Crystal & Space group & Case & Theory & Remark & Ionization potential (IP) [eV] \\
\hline
Ni2Cl3Br & C2/m & sheet, 2 layers & rev-vdW-DF2 & - & 6.35 \\
beta-gallium oxide(0 0 1) surface & - & 5.6 Å film & DFT (r2SCAN) & - & 7.06 \\
SnGeO4(1 0 0) surface & Cmmm & 12.9 Å film & DFT-PBEsol & - & 8.00 \\
In2TeSe & Cm & sheet, 2 layers & PBE+D3(BJ) & doubtful & 5.19 \\
orthorhombic MgSiN2 & Pna21 & (100) surface, 10.6 Å film & DFT-PBEsol & - & 4.84 \\
TiGeO4(0 1 0) surface & Cmmm & 9.6 Å film & PBE0 & - & 9.03 \\
Cd2AsCl(11-20) surface & P3m1 & 9.0 Å film & DFT-PBE & - & 5.15 \\
K3P (potassium phosphide) & P63/mmc & (0001) slab, 10.1 Å film & DFT-PBEsol & - & 2.11 \\